Crystal & System & Theory & Remark & Result \\
\hline
non-crystalline In-Zn oxide of metal composition In:Zn = 1:1 & O atom (neighbours In at 2.14 Å (which has 5 O), In at 2.15 Å (4 O), In at 2.16 Å (4 O); 1.53 Å from the defect) at an O vacancy (charge +2; the missing O was bonded to 4 In; nearest metals In at 1.7 Å, In at 2.5 Å, In at 2.7 Å, In at 2.7 Å and Zn at 3.5 Å) & LAK on r2SCAN geometries & such values missed their lab check; a learned potential made the glass; the structure isn't a minimum in HSE06 & quadrupole coupling C_Q of ¹⁷O 4.69 MHz; field-gradient asymmetry η 0.31 \\
amorphous In-Ga-Zn oxide (In:Ga:Zn = 1:2:1) & O atom (bonded to 2 Ga and 1 Zn; 3.39 Å from the defect) at an O vacancy (charge +2; the missing O was bonded to 2 Ga and 1 Zn; nearest metals Ga at 2.5 Å, Zn at 2.7 Å, Ga at 2.7 Å, Ga at 2.9 Å and Ga at 3.1 Å) & HSE06 on r2SCAN geometries & such values missed their lab check; a learned potential made the glass & quadrupole coupling C_Q of ¹⁷O 5.79 MHz \\
non-crystalline In–Ga–Zn oxide with [In]:[Ga]:[Zn] = 1:3:6 & O atom (bonded to 2 Ga and 2 Zn; to 1 Ga and 2 Zn without the defect; 3.21 Å from the defect) at interstitial H (charge -1; as a hydroxyl; nearest metals Zn at 2.2 Å, Zn at 2.4 Å, Ga at 2.4 Å, Zn at 2.7 Å and Zn at 2.8 Å) & LAK on r2SCAN geometries & such values missed their lab check; a learned potential made the glass; metals trap two of the electrons, and in HSE06 such forms are almost never as stable as charge +1; includes a lasting rearrangement of the glass & quadrupole coupling C_Q of ¹⁷O 1.30 MHz \\
amorphous In-Ga oxide (In:Ga = 2:1) & O atom (bonded to 3 In and 1 Ga; 2.66 Å from the defect) at interstitial H (charge -1; as H on metal; nearest metals Ga at 1.6 Å, In at 2.5 Å, In at 2.8 Å, In at 3.0 Å and Ga at 3.2 Å) & HSE06 on r2SCAN geometries & such values missed their lab check; a learned potential made the glass; usually not the lowest form at this charge & quadrupole coupling C_Q of ¹⁷O 2.14 MHz \\
non-crystalline In-Ga oxide of metal composition In:Ga = 1:1 & O atom (bonded to 2 In and 1 Ga; 2.87 Å from the defect) at an O vacancy (charge +2; the missing O was bonded to 2 In and 1 Ga; nearest metals In at 2.3 Å, In at 2.4 Å, Ga at 3.3 Å, In at 3.4 Å and In at 3.6 Å) & LAK on r2SCAN geometries & such values missed their lab check; a learned potential made the glass & quadrupole coupling C_Q of ¹⁷O 6.03 MHz \\
amorphous In-Ga oxide (In:Ga = 1:5) & O atom (neighbours Ga at 1.84 Å (which has 4 O), Ga at 1.98 Å (3 O), In at 2.22 Å (6 O); 3.14 Å from the defect) at an O vacancy (charge 0; the missing O was bonded to 1 In and 2 Ga; nearest metals In at 1.8 Å, Ga at 1.8 Å, Ga at 3.0 Å, Ga at 3.1 Å and Ga at 3.5 Å) & LAK on r2SCAN geometries & such values missed their lab check; a learned potential made the glass & quadrupole coupling C_Q of ¹⁷O -4.76 MHz; field-gradient asymmetry η 0.78 \\
non-crystalline In–Ga–Zn oxide with [In]:[Ga]:[Zn] = 2:3:1 & O atom (bonded to 2 Ga and 2 Zn; 2.68 Å from the defect) at an O vacancy (charge 0; the missing O was bonded to 1 In and 2 Ga; nearest metals Ga at 1.6 Å, In at 1.7 Å, Ga at 2.2 Å, Zn at 2.9 Å and In at 3.1 Å) & LAK on r2SCAN geometries & such values missed their lab check; a learned potential made the glass & quadrupole coupling C_Q of ¹⁷O 2.74 MHz \\
amorphous In-Zn oxide (In:Zn = 5:1) & O atom (bonded to 3 In and 1 Zn at 2.05 to 2.34 Å), defect-free, quenched sample 5 & r2SCAN with semicore states & such values missed their lab check; a learned potential made the glass & quadrupole coupling C_Q of ¹⁷O 3.53 MHz \\
non-crystalline In–Ga–Zn oxide with [In]:[Ga]:[Zn] = 2:1:3 & O atom (bonded to 4 Zn; 2.46 Å from the defect) at an O vacancy holding one H (charge -1; as H on metal; the missing O was bonded to 2 In and 2 Zn; nearest metals In at 1.4 Å, In at 2.3 Å, Zn at 2.4 Å, Zn at 3.1 Å and Zn at 3.1 Å) & LAK on r2SCAN geometries & such values missed their lab check; a learned potential made the glass; it may ionize in a larger cell; metals trap two of the electrons, and in HSE06 such forms are almost never as stable as charge +1 & quadrupole coupling C_Q of ¹⁷O 2.85 MHz \\
non-crystalline In–Ga–Zn oxide with [In]:[Ga]:[Zn] = 2:1:2 & O atom (bonded to 2 In and 1 Zn at 2.01 to 2.10 Å), pristine, quenched model 6 & LAK on r2SCAN geometries & such values missed their lab check; a learned potential made the glass; the sign means little, as η is near 1 & quadrupole coupling C_Q of ¹⁷O -4.08 MHz \\
amorphous Ga-Zn oxide (Ga:Zn = 1:1) & O atom (bonded to 1 Ga and 2 Zn; 3.60 Å from the defect) at an O vacancy holding two H (charge +2; as one H on metal and a hydroxyl; the missing O was bonded to 2 Ga and 1 Zn; nearest metals Zn at 1.7 Å, Ga at 1.8 Å, Ga at 3.0 Å, Ga at 3.1 Å and Ga at 3.6 Å) & LAK on r2SCAN geometries & such values missed their lab check; a learned potential made the glass; includes a lasting rearrangement of the glass & quadrupole coupling C_Q of ¹⁷O 4.21 MHz \\
non-crystalline In–Ga–Zn oxide with [In]:[Ga]:[Zn] = 1:1:2 & O atom (bonded to 2 In and 2 Zn; 2.77 Å from the defect) at an O vacancy (charge +2; the missing O was bonded to 2 In, 1 Ga and 1 Zn; nearest metals In at 2.3 Å, Zn at 2.5 Å, Ga at 2.8 Å, In at 2.8 Å and Ga at 3.0 Å) & DFT-r2SCAN & such values missed their lab check; a learned potential made the glass & quadrupole coupling C_Q of ¹⁷O 1.69 MHz; field-gradient asymmetry η 0.54 \\
non-crystalline In–Ga–Zn oxide with [In]:[Ga]:[Zn] = 5:1:6 & O atom (bonded to 1 In and 3 Zn; 2.85 Å from the defect) at interstitial H (charge -1; as a hydroxyl; nearest metals Zn at 2.3 Å, Zn at 2.4 Å, Zn at 2.5 Å, In at 2.5 Å and Zn at 2.8 Å) & LAK on r2SCAN geometries & such values missed their lab check; a learned potential made the glass; it may ionize in a larger cell; metals trap two of the electrons, and in HSE06 such forms are almost never as stable as charge +1 & quadrupole coupling C_Q of ¹⁷O -1.03 MHz \\
non-crystalline In–Ga–Zn oxide with [In]:[Ga]:[Zn] = 1:4:1 & O atom (bonded to 3 Ga; 2.86 Å from the defect) at an O vacancy holding one H (charge +1; as H on metal; the missing O was bonded to 2 Ga and 1 Zn; nearest metals Zn at 1.6 Å, Ga at 1.7 Å, Ga at 3.1 Å, Ga at 3.1 Å and Ga at 3.3 Å) & LAK on r2SCAN geometries & such values missed their lab check; a learned potential made the glass & quadrupole coupling C_Q of ¹⁷O 4.53 MHz \\
non-crystalline Ga-Zn oxide of metal composition Ga:Zn = 2:1 & O atom (bonded to 2 Ga and 1 Zn; 3.41 Å from the defect) at an O vacancy (charge +2; the missing O was bonded to 2 Ga and 1 Zn; nearest metals Zn at 1.9 Å, Ga at 1.9 Å, Ga at 3.0 Å, Zn at 3.3 Å and Ga at 3.5 Å) & HSE06 on r2SCAN geometries & such values missed their lab check; a learned potential made the glass & quadrupole coupling C_Q of ¹⁷O 5.88 MHz \\
non-crystalline In-Zn oxide of metal composition In:Zn = 1:2 & O atom (neighbours Zn at 1.86 Å (which has 4 O), Zn at 1.98 Å (3 O), In at 2.07 Å (5 O); 2.67 Å from the defect) at interstitial H (charge -1; as H on metal; nearest metals Zn at 1.6 Å, In at 2.2 Å, Zn at 2.4 Å, Zn at 3.1 Å and In at 3.3 Å) & DFT-r2SCAN & such values missed their lab check; a learned potential made the glass; usually not the lowest form at this charge & quadrupole coupling C_Q of ¹⁷O 3.71 MHz; field-gradient asymmetry η 0.35 \\